r²SCAN+rVV10 run on V5GaC2 (Immm), (015) surface finished: E_surf = 3.13 J/m²
Boltzmann equation in r²SCAN, with Cd's mass set to 65.4 run on Cu2CdSiSe2S2 (C2), temperature: 300, mass of: Cd, mass: 65.4 finished: wave-like tunneling fraction of the lattice thermal conductivity at room temperature from the Boltzmann transport equation in r2SCAN with the mass of one element altered = 3.15 %, relative weight of four-phonon processes in the scattering of heat-conducting phonons at room temperature after changing the mass of one atomic species (r2SCAN Boltzmann transport) = 14.4 %, mean free path above which phonons carry half of the heat at room temperature (Boltzmann transport equation, r²SCAN, altered mass for one element) = 112.8 nm, lattice thermal conductivity along the a axis at room temperature from the Boltzmann transport equation in r2SCAN with the atomic mass of one element changed = 3.27 W/(m·K), r2SCAN lattice thermal conductivity κ_lat in the b direction at room temperature from the Boltzmann transport equation with one element's mass altered = 3.50 W/(m·K), c-axis lattice thermal conductivity at room temperature from the Boltzmann transport equation in r2SCAN with the atomic mass of one element altered = 3.65 W/(m·K)
HSE06 hybrid DFT run on SrCa2(PO4)2 (R-3m) finished: electronic contribution to the dielectric constant = 2.91, frequency of the lowest Γ-point optical mode = -115 cm^-1, top of the phonon spectrum at Γ with the LO–TO correction applied = 1170 cm^-1
HSEsol run on chalcopyrite CuGaS2 finished: total magnetic moment per atom = 0.00 μB per atom
r²SCAN+rVV10 run on InBi2Te (P4/mmm), (210) surface finished: E_surf = 0.41 J/m²
r2SCAN meta-GGA run on Rb2Mn3O4 (Ibam) finished: total magnetic moment per atom = 0.00 μB per atom
Meep, on r²SCAN run on Fe5Si2B (I4/mcm) finished: polarization extinction ratio (PER) of the wire grid at 248 nm = 33.6 dB, wire-grid polarizer transmittance at 248 nm = 44 %
r²SCAN, harmonic run on CaAg2Al3 (P6/mmm) finished: r2SCAN wavenumber of the lowest Γ-point optical phonon (negative when imaginary) = 103 cm^-1, maximum Γ-point phonon frequency ω_max (r²SCAN, no non-analytic term correction) = 393 cm^-1, lowest cell-doubling phonon frequency (r2SCAN, negative if imaginary) = 64 cm^-1, wavenumber of the largest imaginary mode at the r²SCAN level (written as negative, 0 if absent) = 0 cm^-1, r²SCAN maximum phonon frequency ω_max = 403 cm^-1, phonon DOS centroid (r2SCAN) = 176 cm^-1